Simulation summary

| Crystal | Symmetry | Functional | Remark | Mixing energy relative to NbOBr2I and TaOBr2I in the C2/m structure [meV/atom] |
|---|---|---|---|---|
| TaNbO2Br4I2 | Cm, #8 | rVV10 | doubtful: the cell and its end members may not have kept one structure | -0.089 |